First-principles data

Compound  Case  Theory  Remark  Result
reaction Ru(cod)(CO)3* → Ru(cod)(CO)2* + CO* on Ru(0001) precovered with 7.5 O per nm²  1.59 nm² cell, cod: 1,5-cyclooctadiene  RPBE//rev-vdW-DF2  a ligand is bound by another atom than usual; the barrier may be far too high, as the path may not begin at the reactant's lowest pose  Ea from the adsorbed reactant 0.36 eV
the reaction Hf(NH2)Cp2Cl2* → Hf(NH2)Cp2Cl* + Cl* on Hf/N-terminated HfN(100)  -  r2SCAN+rVV10//rev-vdW-DF2  the same calculation in rev-vdW-DF2 missed its lab check; an adsorbate's ring lies on the surface, and has nearly left its metal  Ea from the adsorbed reactant 0.53 eV
splitting of surface-bound SiH3N(CH3)2 into adsorbed SiH2N(CH3)2 and one hydrogen adatom on the silicon-terminated (112) face of tetragonal MoSi2 precovered with 14.5 fluorine atoms per square nanometer  in-plane cell area 1.24 nm²  rev-vdW-DF2  this method missed its lab check on clean surfaces' barriers; the surface itself rearranges; the layer has a lower arrangement that the search missed; the barrier may be too high, as the path starts above the reactants' lowest state; the layer rearranges into a higher form than its reference, and a lower one may exist; may include a further rebuilding of the surface  Ea from the adsorbed reactant 1.31 eV
*CH2CH → *C2H2 + *H over Ir(100)  -  r2SCAN+rVV10//rev-vdW-DF2  the same calculation in rev-vdW-DF2 missed its lab check  Ea from the adsorbed reactant 0.22 eV
surface reaction Al(N(CH3)2)F(ads) → AlF(ads) + N(CH3)2(ads) on aluminum-terminated NiAl(100)  -  RPBE//rev-vdW-DF2  -  Ea from the adsorbed reactant 0.78 eV
reaction Cu(C2H4)* → Cu* + C2H4* on Al/Cu-terminated θ-CuAl2(101)  -  RPBE//rev-vdW-DF2  -  Ea from the adsorbed reactant 0.60 eV
dissociation of adsorbed CH3CH(CH3)OH into adsorbed CH3CH(CH3)O and H on Cl-precovered Mo(110) (8.0 Cl atoms per nm²)  in-plane cell area 1.12 nm²  r2SCAN+rVV10//rev-vdW-DF2  the same calculation in rev-vdW-DF2 missed its lab check on clean surfaces' barriers; the layer rearranges into a higher form than its reference, and a lower one may exist  Ea from the adsorbed reactant 0.60 eV
the reaction CH2CHC* → CHCHC* + H* on Rh(100)  -  RPBE//rev-vdW-DF2  -  Ea from the adsorbed reactant 0.83 eV
the reaction CHCC* → CCC* + H* on Co/Si-terminated CoSi2(110)  -  rev-vdW-DF2  this method missed its lab check  Ea from the adsorbed reactant 1.44 eV
cyclo[CH2CH2CH2CH2CHCH]* → cyclo[CH2CH2CH2CHCHCH]* + H* on Al/Ru-terminated RuAl(110)  -  RPBE//rev-vdW-DF2  -  Ea from the adsorbed reactant 0.30 eV; apparent activation energy relative to the gas-phase reactant 0.26 eV
the reaction CH2C(CH)CH2* → CH2CCH* + CH2* on Al-terminated Ni2Al3(10-11)  -  RPBE//rev-vdW-DF2  -  Ea from the adsorbed reactant 1.72 eV
SiCl2F* dissociation to SiCl2* + F* over Si-terminated HfSi(210) (lattice constants b < c < a)  -  RPBE//rev-vdW-DF2  -  Ea from the adsorbed reactant 0.49 eV
reaction Al(EtCp)(CH3)2* → Al(EtCp)(CH3)* + CH3* on Al/Ir-terminated IrAl(110)  -  RPBE//rev-vdW-DF2  an adsorbate's ring lies on the surface, and has nearly left its metal  Ea from the adsorbed reactant 0.31 eV